Calculated properties

With HSE06, we obtain for interstitial Ti inside the layer in free-standing monolayer 1T-HfS2 (remark: a further charge may be stable) a most stable charge with Fermi level in mid gap of 2 e, a highest stable charge of 2 e and a lowest stable charge of 0.00 e.